Calculated properties

Formula, Theory, Remark, Electron barrier from the first layer into the second [eV]
"Sr0.5Ba0.5TiO3/potassium niobate heterojunction, (001) orientation, at the in-plane lattice constant of Sr0.5Ba0.5TiO3", a dielectric-dependent hybrid + spin-orbit coupling, this method failed a lab check: barrier for electrons, -0.529